Calculated properties

At the r2SCAN on HSE06 geometries level, a nitrogen interstitial (N_i) in boron nitride (F-43m) (charge +1, spin 1, about D2d symmetry, nucleus: B with 4 N at 1.56 to 1.59 Å, 3.85 Å from the atom with the most spin, mean of 4 alike) (remark: in a test radical the isotropic part was over 25% off the all-electron value) shows an isotropic ¹¹B hyperfine coupling a of -0.30 MHz and an axial ¹¹B hyperfine coupling b (A∥ = a + 2b) of 0.33 MHz.